First-principles data

- β-Si3N4 (0001) surface with NH2 and NH coverages of 6.0 and 6.0 nm⁻², loaded with 2.7 nm⁻² HCl, one impact of a neutral 25 eV Ar atom, incident along the normal, on a line that passes 1.67 Å from Cl 1.9 Å above the top and 1.51 Å from H 0.5 Å above the top, slab at 0 K, depths below the host's highest atom, negative above it: r2SCAN molecular dynamics (remark: one trajectory, not a mean) potential energy gained by the system at time 1.2 fs -0.01 eV, potential energy gained by the system at time 7.1 fs 0.08 eV, potential energy gained by the system at time 13 fs 0.66 eV, potential energy gained by the system at time 19 fs 2.56 eV, potential energy gained by the system at time 25.2 fs 4.09 eV, potential energy gained by the system at time 31.8 fs 2.11 eV
- cubic Dy2O3 in Ia-3, interstitial iron atom: r2SCAN (remark: this charge state isn't settled) Bader charge of the Fe atom in charge state +4 1.66 e
- NbSi2 in P6222, Mn migration by the vacancy mechanism, on Nb's site, paired with a vacancy of Nb: PBEsol on r2SCAN geometries μ(Mn) at the transition state 1.15 μB
- hydroxylated monoclinic HfO2(-111), with 2.3 terminal OH and 2.3 bridging OH per nm², band of the rock of CH3 bonded to C (mixed with the twist of CH2 bonded to Al and C; wag of CH2 bonded to Al and C; the lower in wavenumber of 2 such; 4 modes per cell) at the reacting site after the step O-H* + AlEt3 → O-AlEt2* + C2H6, 1.3 nm² cell: PBEsol (remark: not checked against measurements; the product may have lower forms; rough, from few k-points) sum of the two in-plane components of the infrared intensity per cell 130 km/mol
- amorphous In-Ga oxide (In:Ga = 1:5), Ga atom (bonded to 4 O at 1.86 to 1.87 Å), defect-free, quenched sample 8: LAK on r2SCAN geometries (remark: such values missed their lab check; a learned potential made the glass) ⁷¹Ga quadrupolar coupling constant C_Q -15.3 MHz
- bare Co(0001), Cl atom (bonded to 3 Co of the surface; one of 2 alike) of reacted SOCl2 (split into S (on Co), O (on Co) and 2 × Cl (on Co)), coverage 1.19 per nm²: r2SCAN ΔSCF on r2SCAN+rVV10 geometries (remark: other products may be lower) Cl 2p3/2 core-level binding energy relative to E_F (calibrated against one experimental peak) 198.60 eV
- aqueous Si-Ge scission with HF as the etching species (Si(GeH3)(OH)F-GeH3 cluster for SiGe), 3 extra explicit H2O, [etchant] = 1 M, associative pathway: LC-ωPBE-D3(BJ)/SMD//B3LYP-D4 (remark: this method missed its lab check; the change with temperature is unreliable; ωB97M-V's barriers for Ge and SiGe are far above those from measured etch rates) log10 of the pseudo-first-order Eyring rate constant per bond in s⁻¹ at 80 °C and 1 mol/L etchant -0.3
- wurtzite AlN in P63mc, O on N's site next to O on N's site, charge +1, spin 1/2, about Cs symmetry, nucleus: Al with 3 N at 1.88 to 1.91 Å and 1 O at 1.98 Å, 2.96 Å from the atom with the most spin, mean of 2 alike: DD-PBE0 on HSE06 geometries (remark: this charge is never the stable one; the isotropic part lacks core polarization) ²⁷Al Fermi contact coupling A_iso 32.6 MHz, axial part b of the aluminum-27 hyperfine interaction (A∥ = A_iso + 2b) 7.71 MHz
- wurtzite ZnO with 8.33% Na and 8.33% Sc on the cation sublattice, stress-free, one Zn40Na4Sc4O48 SQS, homogeneous ferroelectric reversal along the path through the layered-hexagonal nonpolar reference: r2SCAN+rVV10 V‡ per cation site 23.14 Å3, lattice parameter ratio c/a of the transition-state structure 1.306, theoretical bandgap (at the transition state) 1.54 eV
- the aqueous cleavage of the Si-O bond of SiF2-O in the ring SiF2O(SiH2O) (a cluster model of strained SiO2) by HF with H3O⁺, 3 further explicit waters, etchant at 1 mol/L, its parts already together, associative path: DLPNO-CCSD(T)/CBS//B3LYP-D4 plus ωB97M-V/SMD solvation (remark: this method missed its lab check; rough, as its top isn't a saddle) maximum Gibbs energy rise from the reactants or any minimum to a later transition state at 25 °C 38.8 kJ/mol, log10(k_Eyring/s⁻¹) per bond at 25 °C with 1 mol/L pre-associated etchant 6.0
- amorphous TiSi2O6, one CO2 molecule, at one cell's lowest site, centred 3.13 Å from the nearest atom of the undisturbed glass, closest contact O to Ti 2.54 Å: PBE0-D3(BJ) on r2SCAN+rVV10 geometries (remark: not checked against measurements; a learned potential made the glass; for the intact gas, which may also react with the glass) ΔE_sol (free gas → dissolved state, negative if exothermic) -0.52 eV
- the gas-phase dissociative ionization e⁻ + VHEt3 → VEt3 + H⁺ + 2 e⁻: r2SCAN-D4//ωB97X-D3(BJ) (remark: not checked against measurements) thermodynamic threshold energy at 0 K 15.89 eV
- amorphous ZrSiO4, reaction Si-O + NH3 → Si-NH2 + H-O of one molecule with one Si-O bond, at one 1.64 Å bond picked for a low transition state, with the attacked Si bonded to 4 O, and the leaving O to 1 Si and 2 Zr at angles of 100° and 137° to the bond: PBE0-D3(BJ) on r2SCAN+rVV10 geometries (remark: barely checked against measurements; a learned potential made the glass; other bonds change too; probably about 0.2 eV too low, to judge by coupled cluster on molecules; the search is unsure in glasses with a metal; includes the molecule's move from another atom, where it may react more easily) barrier to reaction from the molecule's energetically most favourable state beside the bond 1.25 eV
- cubic Nb in Im-3m, cleavage along the (211) plane, cut across the 1.35 Å interlayer gap: r2SCAN surface broken bond density D_b 59.9 per nm², elastic stiffness C′_33 (x′_3 along the plane normal) 205 GPa
- ZnSe (F-43m) with As replacing 3.12% of the Se atoms (6.9×10²⁰ cm⁻³), non-SOC calculation, ordered array of neutral impurities, host at its undoped r2SCAN lattice constants: TASK on r2SCAN geometries (remark: not checked against measurements) VBM position above E_F 0.103 eV, E_CBM − E_F 2.778 eV
- *RhCl(PF3)2 → *Rh(PF3)2 + *Cl over Rh(100): harmonic transition-state theory on RPBE//rev-vdW-DF2 (remark: a ligand is bound by another atom than usual; it probably has a faster way to split) lg(k_rev/s⁻¹) at 300 °C, site-normalised, unit coverages 11.0